DFT results

formula  space group  system  method  result
monoclinic HfTi2N3  C2/m, No. 12  (010)-plane biaxial strain: -1%  r²SCAN  lattice constant a 9.617 Å; lattice constant b 4.366 Å; lattice constant c 6.098 Å; density 8.634 g/cm³; mean distance to the nearest neighbour 2.101 Å; shortest distance from Ti to its first shell of neighbours 2.056 Å
tetragonal Sc2ZrAs3  I4/mmm, No. 139  -  PBEsol  volume 19.8 Å³ per atom
orthorhombic Nb5Mn  Cmmm, No. 65  -  TM  volume 16.6 Å³ per atom
SmCuGe  Cmcm  -  PET-OMat-S (machine-learned potential)  shear modulus (Hill average) 48.44 GPa; Young's modulus (Hill average) 121.8 GPa; highest zone-centre vibration of the computed cell 226.6 cm⁻¹; Poisson's ratio (Hill average) 0.257; longitudinal speed of sound in a polycrystal 4.344 km/s; transverse speed of sound in a polycrystal 2.485 km/s